DFT results

[transition-state theory on r²SCAN+rVV10] methylated amorphous SiO2 with 2.8 × 10¹⁴ Si-CH3/cm² and 1.4 × 10¹⁴ OH/cm² (SiOCH model), reaction C3H9Si* + H2 → C3H10Si + H* at a full inhibitor layer of (diethylamino)trimethylsilane (bound by SiMe3(NEt2) + H* → SiC3H9* + C4H11N; 0.7 per nm²), 1.45 nm² cell, gas at 10 Pa (remark: this method missed its lab check on layers' densities and losses; one patch of a glass that a learned potential made; the slab may have a lower form): log10 of the rate constant of desorption of the gaseous product in s⁻¹ (250 °C) = 12.4, log10 of the reaction probability per collision (250 °C) = -27.4